DFT results

crystal & space group & theory & result \\
\hline
Ca$_{6}$HfO$_{8}$ & Fm-3m, no. 225 & the study of doping limits (r²SCAN, against HSE06's band edges) & n-type doping limit below the conduction-band bottom 0.26 eV; p-type doping limit above the valence-band top 1.94 eV \\
La$_{2}$ZnO$_{4}$ & Pnma, no. 62 & the study of doping limits (r²SCAN, against HSE06's band edges) & n-type doping limit below the conduction-band bottom 0.919 eV; p-type doping limit above the valence-band top 1.10 eV \\
arsenopyrite-type RuSbTe & - & the study of doping limits (r²SCAN+rVV10, against HSE06's band edges) & n-type doping limit below the conduction-band bottom 0.29 eV; p-type doping limit above the valence-band top 0.28 eV \\
KLiCdO2 & C2/m & the study of doping limits (r²SCAN, against HSE06's band edges) & n-type doping limit below the conduction-band bottom 0.184 eV; p-type doping limit above the valence-band top 0.50 eV \\
BeZnGe2As4 & I-42m & the study of doping limits (r²SCAN, against HSE06's band edges) & n-type doping limit below the conduction-band bottom -0.52 eV; p-type doping limit above the valence-band top -0.29 eV \\
CuInTe2 & I-42d & the study of doping limits (r²SCAN, against HSE06's band edges) & n-type doping limit below the conduction-band bottom 0.22 eV; p-type doping limit above the valence-band top -0.31 eV; lower doping limit -0.31 eV \\
BaCu$_{2}$Te$_{2}$ & Pnma, no. 62 & the study of doping limits (r²SCAN, against HSE06's band edges) & n-type doping limit below the conduction-band bottom 1.096 eV; p-type doping limit above the valence-band top -0.56 eV \\
Cu2GeTeS2 & Imm2 & the study of doping limits (r²SCAN, against HSE06's band edges) & n-type doping limit below the conduction-band bottom 0.26 eV; p-type doping limit above the valence-band top -0.49 eV \\